{"formula": "amorphous In-Ga-Zn oxide (In:Ga:Zn = 1:1:2)", "case": "O atom (neighbours Ga at 1.84 Å (which has 5 O), Zn at 1.91 Å (4 O), Zn at 1.97 Å (4 O)), defect-free, quenched sample 3, 1 eV broadening, energy scale calibrated to ZnO's measured peak", "xc": "r²SCAN with half a core hole", "remark": "not checked against measurements; a learned potential made the glass", "cross section at the 1st of 4 maxima in the O K-edge NEXAFS spectrum [Mb]": 1.07, "oxygen K-edge photoabsorption cross section at peak 2 of 4 [Mb]": 0.91, "O K-edge XANES intensity at the top of peak 3 of 4 (as a cross section) [Mb]": 0.78, "σ_peak (O K-edge, peak 4 of 4) [Mb]": 0.48}
{"formula": "amorphous In-Ga-Zn oxide (In:Ga:Zn = 2:1:1)", "case": "O atom (neighbours Zn at 1.94 Å (which has 4 O), In at 2.07 Å (5 O), In at 2.19 Å (6 O), Ga at 2.32 Å (5 O)), defect-free, quenched sample 1, 1 eV broadening, energy scale calibrated to ZnO's measured peak", "xc": "r²SCAN with a full core hole", "remark": "not checked against measurements; a learned potential made the glass", "cross section at the 1st of 4 maxima in the O K-edge NEXAFS spectrum [Mb]": 0.98, "oxygen K-edge photoabsorption cross section at peak 2 of 4 [Mb]": 0.68, "O K-edge XANES intensity at the top of peak 3 of 4 (as a cross section) [Mb]": 0.75, "σ_peak (O K-edge, peak 4 of 4) [Mb]": 0.65}
{"formula": "InGaZnO4 with an amorphous structure", "case": "O atom (of a hydroxyl; neighbours Ga at 2.01 Å (which has 5 O), Zn at 2.01 Å (4 O), Zn at 2.10 Å (5 O); H at 0.971 Å; 0.97 Å from the defect) at interstitial H (charge +1; as a hydroxyl; nearest metals Ga at 2.4 Å, Zn at 2.4 Å, Zn at 2.5 Å, Zn at 2.8 Å and Ga at 2.9 Å), 1 eV broadening, energy scale calibrated to ZnO's measured peak", "xc": "r²SCAN with a full core hole", "remark": "not checked against measurements; a learned potential made the glass", "oxygen K-shell absorption cross-section σ at the spectrum's only peak [Mb]": 1.27}
{"formula": "amorphous ternary oxide containing indium and gallium in a mole ratio of 1 to 1", "case": "mean spectrum of 8 random O atoms, defect-free, quenched sample 1, 1 eV broadening, energy scale calibrated to ZnO's measured peak", "xc": "r²SCAN with a full core hole", "remark": "not checked against measurements; a learned potential made the glass", "cross section at the 1st of 2 maxima in the O K-edge NEXAFS spectrum [Mb]": 0.89, "oxygen K-edge photoabsorption cross section at peak 2 of 2 [Mb]": 0.71}
{"formula": "amorphous indium gallium zinc oxide with an atomic ratio of In:Ga:Zn = 1:2:1", "case": "O atom (neighbours Ga at 1.93 Å (which has 4 O), Ga at 2.02 Å (4 O), Zn at 2.07 Å (5 O), In at 2.30 Å (5 O); 2.9 Å from the defect) at an O vacancy (charge +2; the missing O was bonded to 2 Ga and 1 Zn; nearest metals Zn at 2.2 Å, Ga at 2.3 Å, Ga at 2.6 Å, Zn at 3.3 Å and Zn at 3.5 Å), 1 eV broadening, energy scale calibrated to ZnO's measured peak", "xc": "LAK with a full core hole on r²SCAN geometries", "remark": "not checked against measurements; a learned potential made the glass", "cross section at the 1st of 3 maxima in the O K-edge NEXAFS spectrum [Mb]": 1.01, "oxygen K-edge photoabsorption cross section at peak 2 of 3 [Mb]": 0.68, "O K-edge XANES intensity at the top of peak 3 of 3 (as a cross section) [Mb]": 0.49}
{"formula": "amorphous In-Ga-Zn oxide (In:Ga:Zn = 5:1:6)", "case": "O atom (neighbours Ga at 1.86 Å (which has 4 O), Zn at 1.96 Å (4 O), In at 2.15 Å (5 O), Zn at 2.29 Å (4 O); 2.83 Å from the defect) at an O vacancy (charge +2; the missing O was bonded to 1 In, 1 Ga and 2 Zn; nearest metals In at 2.2 Å, Zn at 2.6 Å, Zn at 2.8 Å, Ga at 2.9 Å and Zn at 3.0 Å), 1 eV broadening, energy scale calibrated to ZnO's measured peak", "xc": "r²SCAN with half a core hole", "remark": "not checked against measurements; a learned potential made the glass; the structure isn't a minimum in HSE06", "cross section at the 1st of 3 maxima in the O K-edge NEXAFS spectrum [Mb]": 1.00, "oxygen K-edge photoabsorption cross section at peak 2 of 3 [Mb]": 1.24, "O K-edge XANES intensity at the top of peak 3 of 3 (as a cross section) [Mb]": 0.58}
{"formula": "amorphous indium gallium zinc oxide with an atomic ratio of In:Ga:Zn = 1:1:4", "case": "O atom (neighbours Ga at 1.89 Å (which has 4 O), Zn at 1.91 Å (4 O), In at 2.13 Å (5 O); 2.3 Å from the defect) at an O vacancy (charge +2; the missing O was bonded to 1 In, 1 Ga and 1 Zn; nearest metals In at 2.3 Å, Zn at 2.5 Å, Ga at 2.7 Å, In at 3.4 Å and In at 3.5 Å), 1 eV broadening, energy scale calibrated to ZnO's measured peak", "xc": "r²SCAN with half a core hole", "remark": "not checked against measurements; a learned potential made the glass", "cross section at the 1st of 5 maxima in the O K-edge NEXAFS spectrum [Mb]": 0.99, "oxygen K-edge photoabsorption cross section at peak 2 of 5 [Mb]": 0.92, "O K-edge XANES intensity at the top of peak 3 of 5 (as a cross section) [Mb]": 0.87, "σ_peak (O K-edge, peak 4 of 5) [Mb]": 0.57, "σ_peak (O K-edge, peak 5 of 5) [Mb]": 0.44}
{"formula": "amorphous indium gallium zinc oxide with an atomic ratio of In:Ga:Zn = 10:1:1", "case": "O atom (neighbours Zn at 1.93 Å (which has 4 O), In at 2.05 Å (5 O), In at 2.08 Å (6 O)), defect-free, quenched sample 1, 1 eV broadening, energy scale calibrated to ZnO's measured peak", "xc": "r²SCAN with a full core hole", "remark": "not checked against measurements; a learned potential made the glass", "cross section at the 1st of 3 maxima in the O K-edge NEXAFS spectrum [Mb]": 1.01, "oxygen K-edge photoabsorption cross section at peak 2 of 3 [Mb]": 0.77, "O K-edge XANES intensity at the top of peak 3 of 3 (as a cross section) [Mb]": 0.77}
{"formula": "amorphous indium gallium zinc oxide with an atomic ratio of In:Ga:Zn = 1:3:2", "case": "O atom (neighbours Ga at 1.85 Å (which has 4 O), Ga at 1.87 Å (4 O), Zn at 2.02 Å (4 O)), defect-free, quenched sample 1, rearranged to a lower form, 1 eV broadening, energy scale calibrated to ZnO's measured peak", "xc": "r²SCAN with a full core hole", "remark": "not checked against measurements; a learned potential made the glass", "cross section at the 1st of 2 maxima in the O K-edge NEXAFS spectrum [Mb]": 1.50, "oxygen K-edge photoabsorption cross section at peak 2 of 2 [Mb]": 0.41}
{"formula": "amorphous In2O3", "case": "O atom (neighbours In at 2.08 Å (which has 5 O), In at 2.14 Å (5 O), In at 2.23 Å (5 O), In at 2.26 Å (6 O)), defect-free, quenched sample 3, 1 eV broadening, energy scale calibrated to ZnO's measured peak", "xc": "r²SCAN with a full core hole", "remark": "not checked against measurements; a learned potential made the glass", "cross section at the 1st of 3 maxima in the O K-edge NEXAFS spectrum [Mb]": 1.10, "oxygen K-edge photoabsorption cross section at peak 2 of 3 [Mb]": 0.78, "O K-edge XANES intensity at the top of peak 3 of 3 (as a cross section) [Mb]": 0.34}
{"formula": "amorphous indium gallium zinc oxide with an atomic ratio of In:Ga:Zn = 4:1:1", "case": "O atom (neighbours Ga at 1.86 Å (which has 4 O), Zn at 2.03 Å (4 O), Zn at 2.07 Å (4 O), In at 2.30 Å (4 O); 2.62 Å from the defect) at an O vacancy (charge 0; the missing O was bonded to 1 In, 1 Ga and 2 Zn; nearest metals Ga at 1.6 Å, In at 1.7 Å, Zn at 2.4 Å, Zn at 2.5 Å and Zn at 3.5 Å), 1 eV broadening, energy scale calibrated to ZnO's measured peak", "xc": "LAK with a full core hole on r²SCAN geometries", "remark": "not checked against measurements; a learned potential made the glass", "cross section at the 1st of 2 maxima in the O K-edge NEXAFS spectrum [Mb]": 1.14, "oxygen K-edge photoabsorption cross section at peak 2 of 2 [Mb]": 0.98}
{"formula": "amorphous indium gallium zinc oxide with an atomic ratio of In:Ga:Zn = 3:1:2", "case": "O atom (neighbours In at 2.11 Å (which has 6 O), In at 2.17 Å (6 O), In at 2.19 Å (5 O), Zn at 2.23 Å (5 O)), defect-free, quenched sample 3, 1 eV broadening, energy scale calibrated to ZnO's measured peak", "xc": "r²SCAN with a full core hole", "remark": "not checked against measurements; a learned potential made the glass", "cross section at the 1st of 4 maxima in the O K-edge NEXAFS spectrum [Mb]": 0.86, "oxygen K-edge photoabsorption cross section at peak 2 of 4 [Mb]": 0.75, "O K-edge XANES intensity at the top of peak 3 of 4 (as a cross section) [Mb]": 0.81, "σ_peak (O K-edge, peak 4 of 4) [Mb]": 0.83}